Simulation summary

With DFT (r2SCAN), we obtain for intermetallic NiAu2CuSn2 (Immm) (at p = 4 GPa) (remark: without LO-TO splitting) a highest-frequency Γ mode without LO–TO splitting of 200 cm-1.